DFT results

KAg₃Mg₄F₁₂ in Im3̄ by r2SCAN+SOC => valence-band split-off energy 0.038 eV, spin-orbit-induced spin splitting in the valence band 0.00 meV, spin-splitting parameter α of the valence band 0.00 eV Å, spin splitting of the conduction band 0.00 meV, conduction-band spin-splitting coefficient α 0.00 eV Å
Rh₅Pt₄Zn in Pmmm by r2SCAN meta-GGA => mean interband ε″ (800–2500 nm) 88
La₂Zn₂Ge₃ in Cmcm by r2SCAN meta-GGA => volume-normalised absorption cross-section of a small spherical particle in water over 400–700 nm 14 μm²/μm³, volume-normalised absorption cross-section of a small spherical particle in water over 700–1350 nm 5.6 μm²/μm³
CuZnSn₂As₄ in I4̄ by r2SCAN+rVV10 => Fermi-level DOS projected onto Cu 3d orbitals (per eV per Cu atom) 0.41, Fermi-level DOS projected onto Zn 3d orbitals (per eV per Zn atom) 0.025, Fermi-level DOS projected onto Sn 5s orbitals (per eV per Sn atom) 0.010, Fermi-level DOS projected onto Sn 5p orbitals (per eV per Sn atom) 0.094, Fermi-level DOS projected onto As 4s orbitals (per eV per As atom) 0.017, Fermi-level DOS projected onto As 4p orbitals (per eV per As atom) 0.46
TiV₁₄Mo in Cmmm by r2SCAN meta-GGA => E_form -0.01 eV/atom
tetragonal double perovskite Sr2CdWO6 in I4/m by r2SCAN meta-GGA => average net Bader charge per Sr atom 1.65 e, average net Bader charge per Cd atom 1.34 e, average net Bader charge per W atom 3.13 e, average net Bader charge per O atom -1.30 e
Co₃Ta₂S₈ in Pbam by r2SCAN meta-GGA => Co 3d electron count per atom (filled states) 7.6, EF-referenced center of mass of the occupied Co 3d partial DOS -2.02 eV, Ta 5d electron count per atom (filled states) 3.8, S 3p electron count per atom (filled states) 4.4, EF-referenced center of mass of the occupied S 3p partial DOS -3.47 eV
LiBaCuAs₂ in I4̄m2 by r2SCAN meta-GGA => lithium electric field gradient (Vzz) 0.00 ×10²¹ V/m², barium electric field gradient (Vzz) 3.28 ×10²¹ V/m², η of the EFG at Ba 0.00, magnitude of CQ(Ba) 18.7 MHz, highest Ba NQR frequency 9.34 MHz, copper electric field gradient (Vzz) 0.48 ×10²¹ V/m²